Simulation summary

With r²SCAN, we obtain for Eu2Ta2O7 (space group Cmcm) a 2p-projected electron count per O site in the occupied bands of 4.9 and a barycentre of the filled part of the O 2p band referenced to the Fermi energy of -5.90 eV. Calculations on lithium chromium uranium selenide (Li2CrUSe4) (space group P2/m, monoclinic) with r²SCAN yield a 3d-projected electron count per Cr site in the occupied bands of 4.7, a barycentre of the filled part of the Cr 3d band referenced to the Fermi energy of -2.57 eV, a 6d-projected electron count per U site in the occupied bands of 2.3, a 5f-projected electron count per U site in the occupied bands of 3.0, a barycentre of the filled part of the U 5f band referenced to the Fermi energy of -0.85 eV and a 4p-projected electron count per Se site in the occupied bands of 4.7. With r2SCAN+rVV10, we obtain for sodium lithium bromide (Na2LiBr3) (space group Immm, orthorhombic) a 4p-projected electron count per Br site in the occupied bands of 5.7 and a bromine 4p band centre (filled states only, valence band top at zero) of -1.06 eV. With r²SCAN, we obtain for La3CoPd intermetallic (space group P2_1/c, monoclinic) a 4d-projected electron count per Pd site in the occupied bands of 9.2 and a barycentre of the filled part of the Pd 4d band referenced to the Fermi energy of -3.37 eV. Calculations on strontium vanadium tungsten oxide (Sr2VWO6) (space group C2/m, monoclinic) with r2SCAN+U yield a 3d-projected electron count per V site in the occupied bands of 3.2, a vanadium 3d band centre (filled states only, valence band top at zero) of -2.76 eV, a 5d-projected electron count per W site in the occupied bands of 3.3, a tungsten 5d band centre (filled states only, valence band top at zero) of -5.64 eV, a 2p-projected electron count per O site in the occupied bands of 5.1 and an oxygen 2p band centre (filled states only, valence band top at zero) of -4.65 eV. Calculations on La8Pd5Pt intermetallic (space group I-4, tetragonal) with r²SCAN yield a 5d-projected electron count per Pt site in the occupied bands of 8.9 and a barycentre of the filled part of the Pt 5d band referenced to the Fermi energy of -3.78 eV. Calculations on rubidium technetium hydride (Rb3TcH8) (space group I-42m, tetragonal) with r²SCAN yield a 4p-projected electron count per Rb site in the occupied bands of 6.0, a rubidium 4p band centre (filled states only, valence band top at zero) of -11.89 eV, a 4d-projected electron count per Tc site in the occupied bands of 6.3, a technetium 4d band centre (filled states only, valence band top at zero) of -2.48 eV, a 1s-projected electron count per H site in the occupied bands of 1.3 and a hydrogen 1s band centre (filled states only, valence band top at zero) of -3.31 eV. Calculations on Zr3Cu4Sn4 (space group Immm) with r²SCAN yield a 4d-projected electron count per Zr site in the occupied bands of 3.2, a barycentre of the filled part of the Zr 4d band referenced to the Fermi energy of -2.28 eV, a 3d-projected electron count per Cu site in the occupied bands of 9.7, a barycentre of the filled part of the Cu 3d band referenced to the Fermi energy of -3.80 eV, a 5s-projected electron count per Sn site in the occupied bands of 1.4 and a barycentre of the filled part of the Sn 5s band referenced to the Fermi energy of -8.60 eV. Calculations on CaFeTi2O6 (space group P42/nmc) with r2SCAN+U yield a 3d-projected electron count per Fe site in the occupied bands of 6.1, an iron 3d band centre (filled states only, valence band top at zero) of -3.61 eV, a 3d-projected electron count per Ti site in the occupied bands of 1.9, a titanium 3d band centre (filled states only, valence band top at zero) of -4.71 eV, a 2p-projected electron count per O site in the occupied bands of 5.1 and an oxygen 2p band centre (filled states only, valence band top at zero) of -3.84 eV. Calculations on Tl2HgHfCl6 (space group R3) with r2SCAN+rVV10 yield a 6s-projected electron count per Tl site in the occupied bands of 2.0, a thallium 6s band centre (filled states only, valence band top at zero) of -3.02 eV, a 6p-projected electron count per Tl site in the occupied bands of 0.8, a 5d-projected electron count per Hg site in the occupied bands of 10, a mercury 5d band centre (filled states only, valence band top at zero) of -3.91 eV and a 5d-projected electron count per Hf site in the occupied bands of 2.4. With r²SCAN, we obtain for titanium nickel germanide (Ti6Ni16Ge7) (space group Fm-3m, cubic) a 3d-projected electron count per Ti site in the occupied bands of 2.9, a barycentre of the filled part of the Ti 3d band referenced to the Fermi energy of -1.96 eV, a 3d-projected electron count per Ni site in the occupied bands of 8.9, a barycentre of the filled part of the Ni 3d band referenced to the Fermi energy of -2.29 eV, a 4s-projected electron count per Ge site in the occupied bands of 1.4 and a barycentre of the filled part of the Ge 4s band referenced to the Fermi energy of -10.22 eV. With r²SCAN, we obtain for ZrPdPtIn intermetallic (space group F-43m, cubic) a 4d-projected electron count per Zr site in the occupied bands of 2.9, a barycentre of the filled part of the Zr 4d band referenced to the Fermi energy of -3.03 eV, a 4d-projected electron count per Pd site in the occupied bands of 9.3, a barycentre of the filled part of the Pd 4d band referenced to the Fermi energy of -3.43 eV, a 5d-projected electron count per Pt site in the occupied bands of 8.9 and a barycentre of the filled part of the Pt 5d band referenced to the Fermi energy of -3.76 eV.